Calculated properties

Within TASK, a Ti atom occupying an Y lattice site in rhombohedral yttrium orthoaluminate [R3̄c] (1 out of 8) is found to have a total magnetization of the cell of 1 μ_B and a largest local spin magnetic moment μ_spin of 0.981 μ_B.
Within MS1, MgLaRu2Ge2 [P4mm] is found to have a DOS near EF (about ±0.4 eV) of 0.400 states/eV per atom.
Within rev-vdW-DF2, a neutral W vacancy (site 2 of 3) in orthorhombic MoW₅Ta₂ [Pbam] (32-atom simulation cell) is found to have a DOS near EF (about ±0.4 eV) of 0.572 states/eV per atom.
Within DFT (LDA), a Si atom occupying a Bi lattice site (3-fold site) in laitakarite (Bi₄Se₃) (1 out of 16) (remark: doubtful: it includes the strain energy of another functional's geometry) is found to have a ΔE_sub of 1.3 eV.